First-principles data

RbKO in P4/nmm | HSE | calculated band gap E$_g$ 3.38 eV
Be3BN3 in P63/mmc | GGA-PBE | ρ$_{calc}$ 2.44 g/cc | ΔE vs. competing phases 187 meV/atom | E$_{coh}$ 5.68 eV atom⁻¹
LaCrOS in P4/nmm | r²SCAN | calculated band gap E$_g$ 0.97 eV
orthorhombic AuCs$_3$Sn$_4$ in Imm2 | r²SCAN | heat of formation -0.40 eV atom⁻¹